Calculated properties

| Compound | Case | Theory | Remark | Result |
|---|---|---|---|---|
| amorphous InGaZnO_x (In/Ga/Zn molar ratio 1/4/1) | Ga atom (bonded to 4 O at 1.82 to 1.95 Å), defect-free quenched configuration #1 | r2SCAN with semicore states | such values missed their lab check; a learned potential made the glass | ⁷¹Ga quadrupolar coupling constant C_Q 15.9 MHz |
| a Ge dangling bond (backed by two Ge and one O) with added OH near the interface of Al2O3 on Ge(001) | 0.8 Å into the Ge from interface 1, the upper (001) face of Ge against Al2O3 | HSE | one site in one model; the site was built around H, so may be tight; a lower structure may be missing; the passivant also bonds to other atoms; not checked against measurements | passivation reaction energy (negative if exothermic) exchanging atoms with O2 molecules and H2 molecules (Fermi level at mid-gap of Ge) -3.47 eV; energy change on passivation by H<sub>2</sub>O, giving off 1/2 H<sub>2</sub>, with the Fermi level at the centre of the germanium band gap (negative if energy is released) -0.85 eV |
| a-SiO<sub>2</sub> with OH coverage of 4.1 nm⁻² | Hf atom (in C8H20HfO4; bonded to 4 O, and to O of the surface) of reacted Hf(OEt)4 (split into C6H15HfO3 (on O) and C2H5O (on Si)), surface coverage 0.34 nm⁻² | PBEsol ΔSCF on r2SCAN+rVV10 geometries | not checked against measurements; one small patch, and a learned potential made the glass; the surface is metastable, as it has a lower form; other products may be lower; less sure for a transition metal in a compound | core-level Hf 4f7/2 binding-energy shift (relative to Hf bonded to 4 O in gaseous Hf(OEt)4) -0.13 eV |
| bare Ru(0001) slab | reaction [C2H3O2]* + Hf(MeCp)2Me(OMe) → Me* + [C2H3O2]Hf(MeCp)2(OMe)* (Hf(MeCp)2Me(OMe) = methoxo(methyl)bis(methylcyclopentadienyl)hafnium) at a full inhibitor layer of acetic acid (bound by AcOH → C2H3O2* + ½ H2; 7.6 per nm²), less one molecule per cell,, 1.57 nm² slab cell, gas phase at 10 Pa | transition-state theory on rev-vdW-DF2//r2SCAN+rVV10 | not checked against measurements; a higher saddle may lie on the way; an unconfirmed saddle; with estimated vibrations | log10 of the net turnover frequency in s⁻¹ at 150 °C, neglecting competing reactions -28.3; log10 of the net turnover frequency in s⁻¹ at 250 °C, neglecting competing reactions -23.7; log10 of the net turnover frequency in s⁻¹ at 350 °C, neglecting competing reactions -20.6 |
| adsorbed XeF<sub>2</sub> on β-Si<sub>3</sub>N<sub>4</sub>(0001) terminated with 6.0 F plus 6.0 NH per nm² | molecular adsorbate, areal density 0.67 nm⁻² | ωB97M-V//r2SCAN+rVV10 | not checked against measurements; at best metastable, as a reacted form is lower in r2SCAN+rVV10 | energy of adsorption, negative when adsorption is favorable -0.45 eV |
| near-interface H_i at the GaN(0001)/pseudomorphic Al<sub>0.25</sub>Ga<sub>0.75</sub>N interface | 2.5 Å into the Al0.25Ga0.75N from interface 1, the Ga face, (0001), of GaN against Al0.25Ga0.75N, bonded to 1 N at charge +1, bonded to 3 Ga at charge -1 | HSE | one site in one model; this method missed its lab check; includes rebonding | ΔQ = (Σ m<sub>i</sub> ΔR_i²)^½ between charge states +1 and -1 7.2 amu^½ Å |
| gas-phase dissociation CuCp(PH3)⁺ → Cu(PH3) + Cp⁺ | - | ωB97M-V//ωB97X-D3(BJ) | not checked against measurements | dissociation energy (T = 0 K) 4.75 eV |
| anatase (titanium dioxide) | Ti vacancy, charge -1, spin 1/2, about Cs symmetry, nucleus: Ti with 6 O at 1.80 to 2.23 Å, 3.18 Å from the atom with the most spin | HSE | this charge is never the stable one; the state is in doubt | smallest-magnitude principal value of the ⁴⁷Ti hyperfine tensor 1.04 MHz; ⁴⁷Ti principal hyperfine coupling constant (intermediate in magnitude) 1.18 MHz; principal value of A(⁴⁷Ti) with the largest magnitude 1.19 MHz; a<sub>iso</sub>^core(⁴⁷Ti) -0.21 MHz |
| bare Mo(110) slab | reaction C6H17N2Si* + H2 → SiMe2(NMe2)2 + H* at a full inhibitor layer of bis(dimethylamino)dimethylsilane (bound by SiMe2(NMe2)2 → SiC6H17N2* + ½ H2; 2.0 per nm²), 1.54 nm² slab cell, gas phase at 10 Pa | transition-state theory on rev-vdW-DF2//r2SCAN+rVV10 | r2SCAN+rVV10 missed its lab check on layers' densities and losses; a barrierless path may exist; a higher saddle may lie on the way | decadic logarithm of the reverse reaction rate constant, k in s⁻¹, at 250 °C 10.8; log10 of the reaction probability per impingement at T = 250 °C -2.7 |
| splitting of the Si-H bond of the SiGe model compound SiH(GeH<sub>3</sub>)F-H by the F⁻ anion in water | 3 additional explicit H₂O, etchant at 1 mol L⁻¹, associative reaction path | ωB97M-V/SMD//B3LYP-D4 | this method missed its lab check; no saddle was found, so a constrained structure stands in for it | ΔE‡_el (separated reactants → TS1, Si-F bond formation) -24.7 kJ mol⁻¹ |
| homogeneous gas reaction in which SiF<sub>4</sub> and BH<sub>3</sub> swap ligands to yield SiHF<sub>3</sub> and BH<sub>2</sub>F | - | ωB97X-D3(BJ) | - | entropy of activation at 298 K with respect to the free reactants (singlet channel, 1 bar standard state) -133.1 J/(mol K); zero-point vibrational energy contribution to the enthalpy of activation from separated reactants along the singlet path 15.1 kJ mol⁻¹ |
| amorphous InGaZnO<sub>4</sub> with 6.9×10¹⁴ OH/cm² | tricarbonyl(trimethylenemethane)ruthenium adsorbed on a full inhibitor layer of butanethiol (bound by BuSH + OH* → C4H9S* + H2O; 5.2 per nm²), surface cell area 1.16 nm² | r2SCAN+rVV10 | not checked against measurements; one patch of a glass that a learned potential made; the slab has a lower form | adsorption energy for molecular (undissociated) adsorption, negative if favorable -0.54 eV |